When gaseous Re(O)H (name: hydridooxorhenium) is calculated with ωB97M-V//ωB97X-D3(BJ) (remark: not checked against measurements; a ground state's spin is unsure), the vertical IP is 8.89 eV, the adiabatic IP is 8.59 eV, the vertical first electron affinity is 1.21 eV and the EA (adiabatic) is 1.35 eV. We ran ωB97M-V//ωB97X-D3(BJ) on gaseous Sb(SiH3) (name: (silyl)antimony) (remark: not checked against measurements) and found that its vertical IP is 8.32 eV, its adiabatic IP is 8.19 eV, its vertical first electron affinity is 1.56 eV, its EA (adiabatic) is 1.66 eV and its anion VDE is 1.73 eV.